Calculated properties

PBEsol gives NiAs-type zirconium monotelluride (remark: doubtful) an average Fermi velocity of 3.400 10⁵ m/s.
PET-OMat-S (machine-learned potential) gives rhombohedral V₄Hf₂C₅ (R-3m) a formation energy of -0.57 eV atom⁻¹.
r2SCAN gives monoclinic Hf₆CN₃ (Pm) (under biaxial strain of +1.5% in the (100) plane, other dimensions fixed) an electronic DOS in a window of about ±0.2 eV centered on the Fermi energy of 0.375 states/eV per atom and a half-trace of the in-plane stress tensor (compression negative) of 7.664 GPa.
PBE+D3(BJ) predicts that trigonal PSe (P-3m1) has a unit-cell edge length a of 3.586 Å, a lattice parameter c of 20.77 Å, a ρ_calc of 4.734 g cm⁻³, an avg. NN distance r_NN of 2.509 Å, a d_min(P–first shell) of 2.357 Å and a longest P–neighbour distance in the first coordination sphere of 2.650 Å.
PBEsol predicts that rhombohedral CoNiO₂ (R-3m) (biaxially strained by -2.4% in the (11-20) plane) has an electronic DOS in a window of about ±0.2 eV centered on the Fermi energy of 0.741 states/eV per atom, an average Fermi velocity of 1.136 10⁵ m/s, an electron spin polarization in an energy window around E_F of -98.77 % and a largest local magnetic moment (spin contribution) of 2.354 μB.
SevenNet-l3i5 (machine-learned potential) predicts that triclinic GeSnSi₄N₈ (P1) has a bulk modulus of 214 GPa.
PBE predicts that tetragonal ZrNbO₄ (P4/mmm) has a formation energy of -2.80 eV atom⁻¹.
HSE06@PBE predicts that rhombohedral InAlO₃ (R32) (under uniaxial strain of +2.25% in the [0001] direction, other dimensions fixed) has a theoretical VBM–CBM gap of 4.04 eV.
PBEsol gives tetragonal Hf₂ZrTiSe₈ (I-42m) a lowest zone-center optical phonon frequency (negative if imaginary) of -38.02 cm⁻¹.
PBE+D3(BJ) predicts that Mo4SSe7 (Cm) (+0.8% uniaxial strain along [010]) has a volume per atom of 19.5 A^3/atom.
SCAN gives rhombohedral Cr₂PCl (R3m) a largest local magnetic moment (spin contribution) of 4.190 μB.
PBEsol predicts that monoclinic SiGeP₂O (P2₁) has a theoretical E_g (direct) of 1.204 eV.